First-principles data

Cp adsorbed on Ir(211) by rev-vdW-DF2 => shortest C-Ir distance (adsorbate C, surface Ir) 2.16 Å, length of the longest C-C bond within the adsorbed species 1.50 Å